Simulation summary

orthorhombic Ni<sub>3</sub>La<sub>3</sub>Si<sub>7</sub> (No. 38) was studied in DFT (r2SCAN), where its Wulff shape elongation equals 1.12, its flatness of the Wulff construction equals 1.007, its Wulff area fraction of the main facet family equals 40 %, its weighted surface energy γ̄ (Wulff shape) equals 1.30 J/m², its formation energy of a 5 nm nanoparticle equals -0.592 eV per atom and its Wulff shape sphericity Ψ equals 0.95.
tetragonal zirconium orthogermanate (ZrGeO<sub>4</sub>) (No. 88) was studied in DFT (r2SCAN), where its Wulff shape elongation equals 1, its flatness of the Wulff construction equals 1.33, its Wulff area fraction of the main facet family equals 35 %, its weighted surface energy γ̄ (Wulff shape) equals 1.41 J/m², its formation energy of a 5 nm nanoparticle equals -2.684 eV per atom and its Wulff shape sphericity Ψ equals 0.95.
tetragonal GaMnNi<sub>2</sub> (No. 139) was studied in DFT (r2SCAN), where its Wulff shape elongation equals 1, its flatness of the Wulff construction equals 1.04, its weighted surface energy γ̄ (Wulff shape) equals 1.753 J/m², its formation energy of a 5 nm nanoparticle equals -0.219 eV per atom and its Wulff shape sphericity Ψ equals 0.92.
tetragonal Cu<sub>2</sub>Sr<sub>5</sub>O<sub>8</sub> (No. 139) was studied in r2SCAN+U, where its Wulff shape elongation equals 1, its flatness of the Wulff construction equals 1.28, its Wulff area fraction of the main facet family equals 54 %, its weighted surface energy γ̄ (Wulff shape) equals 0.98 J/m², its formation energy of a 5 nm nanoparticle equals -2.188 eV per atom and its Wulff shape sphericity Ψ equals 0.93.
tetragonal Ga<sub>2</sub>FeMn (No. 123) was studied in DFT (r2SCAN), where its Wulff shape elongation equals 1.09, its flatness of the Wulff construction equals 1, its weighted surface energy γ̄ (Wulff shape) equals 1.31 J/m², its formation energy of a 5 nm nanoparticle equals -0.036 eV per atom and its Wulff shape sphericity Ψ equals 0.90.
Within r2SCAN+rVV10, rhombohedral WTl<sub>6</sub>O<sub>12</sub> (No. 148) is found to have a Wulff shape elongation of 1, a flatness of the Wulff construction of 1.34, a Wulff area fraction of the main facet family of 23 %, a weighted surface energy γ̄ (Wulff shape) of 0.927 J/m², a formation energy of a 5 nm nanoparticle of -1.071 eV per atom and a Wulff shape sphericity Ψ of 0.94.
Within DFT (r2SCAN), double perovskite WCoBa<sub>2</sub>O<sub>6</sub> is found to have a Wulff shape elongation of 1, a flatness of the Wulff construction of 1, a weighted surface energy γ̄ (Wulff shape) of 0.993 J/m², a formation energy of a 5 nm nanoparticle of -2.514 eV per atom and a Wulff shape sphericity Ψ of 0.94.
Within DFT (r2SCAN), ScTi2N3 (Immm) is found to have a Wulff shape elongation of 1, a flatness of the Wulff construction of 1.002, a weighted surface energy γ̄ (Wulff shape) of 1.45 J/m², a formation energy of a 5 nm nanoparticle of -1.872 eV per atom and a Wulff shape sphericity Ψ of 0.81.
Within DFT (r2SCAN), tetragonal dihafnium nitride (Hf<sub>2</sub>N) (No. 136) is found to have a Wulff shape elongation of 1.04, a flatness of the Wulff construction of 1, a Wulff area fraction of the main facet family of 48 %, a weighted surface energy γ̄ (Wulff shape) of 2.22 J/m², a formation energy of a 5 nm nanoparticle of -1.078 eV per atom and a Wulff shape sphericity Ψ of 0.94.
Within DFT (r2SCAN), chalcopyrite CuGaTe2 (I-42d) is found to have a Wulff shape elongation of 1.13, a flatness of the Wulff construction of 1, a Wulff area fraction of the main facet family of 53 %, a weighted surface energy γ̄ (Wulff shape) of 0.39 J/m², a formation energy of a 5 nm nanoparticle of -0.257 eV per atom and a Wulff shape sphericity Ψ of 0.92.
Within DFT (r2SCAN), TaMn (Pm-3m) is found to have a Wulff shape elongation of 1, a flatness of the Wulff construction of 1, a Wulff area fraction of the main facet family of 54 %, a weighted surface energy γ̄ (Wulff shape) of 3.465 J/m², a formation energy of a 5 nm nanoparticle of 0.248 eV per atom and a Wulff shape sphericity Ψ of 0.97.
Within DFT (r2SCAN), Y2Ir3Si5 (Ibam) is found to have a Wulff shape elongation of 1.11, a flatness of the Wulff construction of 1.028, a Wulff area fraction of the main facet family of 25 %, a weighted surface energy γ̄ (Wulff shape) of 1.63 J/m², a formation energy of a 5 nm nanoparticle of -0.835 eV per atom and a Wulff shape sphericity Ψ of 0.95.
Y<sub>3</sub>Al<sub>5</sub>O<sub>12</sub> garnet was studied in DFT (r2SCAN), where its Wulff shape elongation equals 1, its flatness of the Wulff construction equals 1, its Wulff area fraction of the main facet family equals 96 %, its weighted surface energy γ̄ (Wulff shape) equals 1.723 J/m², its formation energy of a 5 nm nanoparticle equals -3.430 eV per atom and its Wulff shape sphericity Ψ equals 0.95.
hexagonal thallium antimonide (TlSb) (No. 186) was studied in r2SCAN+rVV10 (remark: with most of the surface rearranged), where its Wulff shape elongation equals 1.24, its flatness of the Wulff construction equals 1, its weighted surface energy γ̄ (Wulff shape) equals 0.366 J/m², its formation energy of a 5 nm nanoparticle equals 0.253 eV per atom and its Wulff shape sphericity Ψ equals 0.96.
Within DFT (r2SCAN), monoclinic Pt<sub>5</sub>Ge (No. 12) is found to have a Wulff shape elongation of 1.02, a flatness of the Wulff construction of 1.09, a Wulff area fraction of the main facet family of 18.6 %, a weighted surface energy γ̄ (Wulff shape) of 1.53 J/m², a formation energy of a 5 nm nanoparticle of -0.012 eV per atom and a Wulff shape sphericity Ψ of 0.95.
monoclinic CdMg<sub>5</sub>O<sub>6</sub> (No. 12) was studied in DFT (r2SCAN), where its Wulff shape elongation equals 1, its flatness of the Wulff construction equals 1, its Wulff area fraction of the main facet family equals 67 %, its weighted surface energy γ̄ (Wulff shape) equals 0.96 J/m², its formation energy of a 5 nm nanoparticle equals -2.564 eV per atom and its Wulff shape sphericity Ψ equals 0.806.